DFT results

At the revPBE+D3(BJ) level, AlGaSb2 (P-4m2) shows a ΔE_mix vs. F-43m GaSb and F-43m AlSb of 2.607 meV per atom.